Task: estimate the GGA-PBEsol result for FrK2I2Br (space group Cm).
Answer: average high-frequency dielectric constant 2.914 and mean long-wavelength refractive index 1.707

Q: What does r2SCAN+D3(BJ) give for Ba3SrNb2O9 (space group P-3m1)?
A: The average high-frequency dielectric constant is 4.263, the mean long-wavelength refractive index is 2.065 and the birefringence n∥ − n⊥ relative to the optic axis is -0.075.

Task: estimate the r²SCAN result for SrSnPbTe3 (space group Imm2) (keeping the CaSnPbTe3 lattice) (remark: doubtful).
Answer: average high-frequency dielectric constant 16.53 and mean long-wavelength refractive index 4.066

Task: estimate the r²SCAN result for ordered MgSn0.5Ge0.5AsP (space group C2).
Answer: average high-frequency dielectric constant 9.040 and mean long-wavelength refractive index 3.007

Task: estimate the GGA-PBEsol result for BaCa2SiO5 (space group P-42m).
Answer: average high-frequency dielectric constant 3.509, mean long-wavelength refractive index 1.873 and birefringence n∥ − n⊥ relative to the optic axis 0.003

Q: What does r²SCAN give for CsSc2F7 (space group Cmmm)?
A: The average high-frequency dielectric constant is 2.448 and the mean long-wavelength refractive index is 1.565.

Task: estimate the LDA result for BeCd2O3 (space group Imm2) (keeping the BeMg2O3 lattice) (remark: doubtful).
Answer: average high-frequency dielectric constant 5.468 and mean long-wavelength refractive index 2.338

Task: estimate the GGA-PBEsol result for CaNbVO6 (space group Cm).
Answer: average high-frequency dielectric constant 4.845 and mean long-wavelength refractive index 2.201